a collision-limit estimate on ωB97M(2)//PBE0-D3(BJ) gives the gas-phase reaction ZrCp2Et2 → ZrCp2Et + Et (remark: not checked against measurements) an upper limit of log10 k∞ (k∞ in s⁻¹) at 200 °C of -4.8, an upper limit of log10 k∞ (k∞ in s⁻¹) at 300 °C of -0.4 and an upper limit of log10 k∞ (k∞ in s⁻¹) at 400 °C of 2.6.
a collision-limit estimate on ωB97M-V//PBE0-D3(BJ) gives the gas-phase reaction Ge(NMe2)2(OH)2 → Ge(NMe2)(OH)2 + NMe2 (remark: not checked against measurements) an upper limit of log10 k∞ (k∞ in s⁻¹) at 200 °C of -13.4, an upper limit of log10 k∞ (k∞ in s⁻¹) at 300 °C of -7.5 and an upper limit of log10 k∞ (k∞ in s⁻¹) at 400 °C of -3.4.
a collision-limit estimate on PBE0-D3(BJ) gives the gas-phase reaction MgBr2 → MgBr + Br (remark: not checked against measurements) an upper limit of log10 k∞ (k∞ in s⁻¹) at 200 °C of -26.2, an upper limit of log10 k∞ (k∞ in s⁻¹) at 300 °C of -18.8 and an upper limit of log10 k∞ (k∞ in s⁻¹) at 400 °C of -13.5.
a collision-limit estimate on ωB97M(2)//PBE0-D3(BJ) gives the gas-phase reaction LaF → La + F (remark: not checked against measurements; spin-orbit coupling is treated only roughly; a ground state's spin is unsure) an upper limit of log10 k∞ (k∞ in s⁻¹) at 200 °C of -56.6, an upper limit of log10 k∞ (k∞ in s⁻¹) at 300 °C of -44.0 and an upper limit of log10 k∞ (k∞ in s⁻¹) at 400 °C of -35.2.
a collision-limit estimate on ωB97M-V//PBE0-D3(BJ) predicts that the gas-phase reaction SnF4(C2H4) → SnF4 + C2H4 (remark: not checked against measurements; a ligand is only loosely held; at the collision or kT/h limit) has an upper limit of log10 k∞ (k∞ in s⁻¹) at 300 °C of 13.1.
a collision-limit estimate on ωB97M(2)//PBE0-D3(BJ) predicts that the gas-phase reaction ReCp(CO)2(PEt3) → ReCp(CO)(PEt3) + CO (remark: not checked against measurements) has an upper limit of log10 k∞ (k∞ in s⁻¹) at 200 °C of -13.4, an upper limit of log10 k∞ (k∞ in s⁻¹) at 300 °C of -7.9 and an upper limit of log10 k∞ (k∞ in s⁻¹) at 400 °C of -4.0.
a collision-limit estimate on ωB97M(2)//PBE0-D3(BJ) predicts that the gas-phase reaction BH(NMe2)2 → BH(NMe2) + NMe2 (remark: not checked against measurements) has an upper limit of log10 k∞ (k∞ in s⁻¹) at 200 °C of -32.3, an upper limit of log10 k∞ (k∞ in s⁻¹) at 300 °C of -23.2 and an upper limit of log10 k∞ (k∞ in s⁻¹) at 400 °C of -16.8.
a collision-limit estimate on ωB97M-V//PBE0-D3(BJ) gives the gas-phase reaction [Zn(CF3)2]2 → 2 Zn(CF3)2 (remark: not checked against measurements; the dimer is a loose pair; at the collision or kT/h limit) an upper limit of log10 k∞ (k∞ in s⁻¹) at 300 °C of 13.1.
a collision-limit estimate on ωB97M(2)//PBE0-D3(BJ) predicts that the gas-phase reaction SnCl2(OH)2 → SnCl2(OH) + OH (remark: not checked against measurements) has an upper limit of log10 k∞ (k∞ in s⁻¹) at 200 °C of -22.4, an upper limit of log10 k∞ (k∞ in s⁻¹) at 300 °C of -15.3 and an upper limit of log10 k∞ (k∞ in s⁻¹) at 400 °C of -10.4.
a collision-limit estimate on ωB97M-V//PBE0-D3(BJ) predicts that the gas-phase reaction AlMe2(NMe2) → AlMe(NMe2) + Me (remark: not checked against measurements) has an upper limit of log10 k∞ (k∞ in s⁻¹) at 200 °C of -21.8, an upper limit of log10 k∞ (k∞ in s⁻¹) at 300 °C of -14.8 and an upper limit of log10 k∞ (k∞ in s⁻¹) at 400 °C of -9.9.
a collision-limit estimate on ωB97M(2)//PBE0-D3(BJ) predicts that the gas-phase reaction Zr(OMe)3(SMe) → Zr(OMe)3 + SMe (remark: not checked against measurements) has an upper limit of log10 k∞ (k∞ in s⁻¹) at 200 °C of -19.7, an upper limit of log10 k∞ (k∞ in s⁻¹) at 300 °C of -12.9 and an upper limit of log10 k∞ (k∞ in s⁻¹) at 400 °C of -8.0.
a collision-limit estimate on PBE0-D3(BJ) gives the gas-phase reaction TeHI → TeH + I (remark: not checked against measurements; spin-orbit coupling is treated only roughly) an upper limit of log10 k∞ (k∞ in s⁻¹) at 200 °C of -2.9, an upper limit of log10 k∞ (k∞ in s⁻¹) at 300 °C of 0.2 and an upper limit of log10 k∞ (k∞ in s⁻¹) at 400 °C of 2.4.
a collision-limit estimate on r2SCAN-D4//PBE0-D3(BJ) predicts that the gas-phase reaction Li(tfac) → Li + tfac (tfac: trifluoroacetylacetonato) (remark: not checked against measurements) has an upper limit of log10 k∞ (k∞ in s⁻¹) at 200 °C of -37.0, an upper limit of log10 k∞ (k∞ in s⁻¹) at 300 °C of -27.5 and an upper limit of log10 k∞ (k∞ in s⁻¹) at 400 °C of -20.9.
a collision-limit estimate on ωB97M(2)//PBE0-D3(BJ) gives the gas-phase reaction NbBr5 → NbBr4 + Br (remark: not checked against measurements) an upper limit of log10 k∞ (k∞ in s⁻¹) at 200 °C of -6.3, an upper limit of log10 k∞ (k∞ in s⁻¹) at 300 °C of -2.3 and an upper limit of log10 k∞ (k∞ in s⁻¹) at 400 °C of 0.5.
a collision-limit estimate on r2SCAN-D4//PBE0-D3(BJ) predicts that the gas-phase reaction [Y(OMe)3]2 → 2 Y(OMe)3 (remark: not checked against measurements) has an upper limit of log10 k∞ (k∞ in s⁻¹) at 200 °C of -6.0, an upper limit of log10 k∞ (k∞ in s⁻¹) at 300 °C of -1.2 and an upper limit of log10 k∞ (k∞ in s⁻¹) at 400 °C of 2.2.
a collision-limit estimate on CCSD(T)//PBE0-D3(BJ) predicts that the gas-phase reaction In(C5Me5) → In + C5Me5 (remark: not checked against measurements; spin-orbit coupling is treated only roughly) has an upper limit of log10 k∞ (k∞ in s⁻¹) at 200 °C of -13.4, an upper limit of log10 k∞ (k∞ in s⁻¹) at 300 °C of -8.0 and an upper limit of log10 k∞ (k∞ in s⁻¹) at 400 °C of -4.2.